First-principles data

crystal, case, functional, remark, result
carbon interstitial (C_i) in the vicinity of the Si(001)–SiO2 interface (structural model 2), "1.3 Å into Si, measured from interface 1, 3 Si bonds (q = +1), 3 Si bonds (q = -2)", r²SCAN, one site in one model; one charge is only metastable; its rebonding leaves an atom further out short of a bond; the same calculation in HSE06 missed its lab check, defect level (-1/-2) above EV of silicon 1.15 eV
interstitial O near the interfaces of the HfO2/SiO2 stack on Si(001), "2.7 Å into the amorphous SiO2 from interface 2, the first interface of SiO2 with HfO2, bonded to 2 Si at charge -1, bonded to 2 Si at charge -2", HISS, one site in one model; its rebonding leaves an atom further out short of a bond; not converged with the cell's size; the same calculation in HSE06 missed its lab check, defect level (-1/-2) above EV of silicon 1.19 eV
"V_Si with 3 H atoms added, near the interface of Si3N4 on Si(001)", 1.2 Å from interface 1 on the Si side, TASK, one site in one model; the same calculation in HSE06 missed its lab check, defect level (0/-1) above EV of silicon 0.65 eV